CdHgPCl (R3m, rhombohedral), sheet, 1 ML
functional: PBE+D3(BJ)
calculated band gap: 0.0 eV

SrH2 (Fm-3m), (111) surface, 10.2 Å film
functional: HSE06@PBE
calculated band gap: 2.6 eV